Simulation summary

| crystal | space group | case | experiment | functional | work function [eV] |
|---|---|---|---|---|---|
| (11-20) Fe surface | P6/mmm | film 3.8 angstroms in thickness | Fe (Im-3m): work function 4.67 eV | r²SCAN | 4.6 |